Rh4Si5 (P21/m): theory against experiment

Density: calculated: r²SCAN 7.2 g/cm³; revTPSS 7.3 g/cm³ | measured: 7.26 g/cm³ (monoclinic, X-ray density); 7.32 g/cm³ (Rh4Si5 type)